Task: estimate the PBEsol result for YCu2Al3 (P6/mmm) (+3% shear strain between [0001] and [11-20]) (remark: without LO-TO splitting).
Answer: highest optical phonon frequency at Γ 472 cm⁻¹

Q: What does PBEsol give for Mg2Zn2SSe3 (R3m) (remark: without LO-TO splitting)?
A: The highest optical phonon frequency at Γ is 369 cm⁻¹.

Task: estimate the SevenNet-0 (machine-learned potential) result for MgZn4Te5 (R-3m) (remark: without LO-TO splitting).
Answer: highest optical phonon frequency at Γ 215 cm⁻¹

Q: What does PBEsol give for GaAl3P2Sb2 (P-4m2) (+2% uniaxial strain along [001]) (remark: without LO-TO splitting)?
A: The highest optical phonon frequency at Γ is 399 cm⁻¹.

Task: estimate the rVV10 result for SiSe2F5 (C2/m) (+1.5% shear strain between [100] and [010]) (remark: without LO-TO splitting).
Answer: highest optical phonon frequency at Γ 780 cm⁻¹

Q: What does HSE06 give for CoIn2 (I4/mcm) (remark: doubtful; without LO-TO splitting)?
A: The highest optical phonon frequency at Γ is 237 cm⁻¹.

Q: What does PBEsol give for cubic antiperovskite Ca3GeO (Pm-3m) (-0.75% uniaxial strain along [001]) (remark: without LO-TO splitting)?
A: The highest optical phonon frequency at Γ is 361 cm⁻¹.

Q: What does PBEsol give for Ba2AlTaO6 (P4/mmm) (remark: without LO-TO splitting)?
A: The highest optical phonon frequency at Γ is 707 cm⁻¹.